Within r²SCAN+U, orthorhombic LiNiSnO4 (Imma) is found to have an electron density of states mass of 3.4 m_e, an effective density of conduction states at 300 K of 1.5e+20 per cm³, a distance to the next conduction band of its spin of 0.00 eV, a distance to the conduction bottom of the other spin of 1.64 eV, a hole mass of 2.1 m_e and a hole density of states mass of 1.8 m_e.
PdV4Se8 (F-43m) was studied in DFT (r2SCAN), where its states at the Fermi level per eV per atom of its element (Pd 4d) equals 1.57, its states at the Fermi level per eV per atom of its element (V 3d) equals 0.72 and its states at the Fermi level per eV per atom of its element (Se 4p) equals 0.38.
Within DFT (r2SCAN), monoclinic MnNi2Pt8 (C2/m) is found to have an electrons per atom (filled shells, Mn 3d) of 5.5, a band centre from the Fermi level (filled shells, Mn 3d) of -2.85 eV, an electrons per atom (filled shells, Ni 3d) of 8.7, a band centre from the Fermi level (filled shells, Ni 3d) of -2.15 eV, an electrons per atom (filled shells, Pt 5d) of 9.0 and a band centre from the Fermi level (filled shells, Pt 5d) of -3.49 eV.
triclinic TaBrCl4 (P-1) was studied in r²SCAN+rVV10, where its mean electron mass equals 6.10 electron masses.